Q: What does r²SCAN+rVV10 give for the band of the bend of OH bonded to Hf and Si (one mode per cell) at the reacting site before the step O-H* + O-Hf(OH)3* → (O)2Hf(OH)2* + H2O (earlier: HfCl4 binds at O-H and loses Cl as HCl, then H2O replaces the grafted group's Cl with OH, releasing HCl (three times)) on a-SiO2 terminated by OH at an areal density of 4.1 nm⁻² (A_cell = 1.5 nm²) (remark: such values missed their lab check in r2SCAN+rVV10; one small patch, and a learned potential made the glass)?
A: The harmonic frequency is 1174 1/cm.